Simulation summary

SiOCH, modeled as methylated amorphous SiO2 with 2.8 Si-CH3 and 1.4 OH per nm², methylsilane adsorbed, 1.45 nm² periodic slab model
functional: r2SCAN+rVV10
remark: one patch of a glass that a learned potential made; the slab may have a lower form
shortest distance from the molecule's H to the surface's H: 1.93 Å
net Bader charge of the adsorbed molecule: 0.02 e

clean Cu(111) surface, H2 adsorbed on a full inhibitor layer of ethanol (bound by EtOH → C2H5O* + ½ H2; 4.7 per nm²), 1.48 nm² periodic slab model
functional: r2SCAN+rVV10
shortest distance from the molecule's H to the surface's H: 2.52 Å
net Bader charge of the adsorbed molecule: 0.00 e

4H-SiC(0001), with one H on each top Si atom, bis(cyclopentadienyl)ruthenium adsorbed, 0.98 nm² cell
functional: r2SCAN+rVV10
remark: on the hexagonally stacked one of this polytype's two terraces
shortest distance from the molecule's H to the surface's H: 2.42 Å
net Bader charge of the adsorbed molecule: -0.01 e

AlN(0001), with NH2 on three in four of the top Al atoms and NH3 on the rest, carrying the product of Ru(tmm)(CO)3 → Ru(tmm)(CO)2* + CO, H2 adsorbed, 1.00 nm² periodic slab model
functional: r2SCAN+rVV10
remark: the polar slab has an unscreened field; the precursor's own reaction is doubtful
shortest distance from the molecule's H to the surface's H: 2.48 Å
net Bader charge of the adsorbed molecule: 0.00 e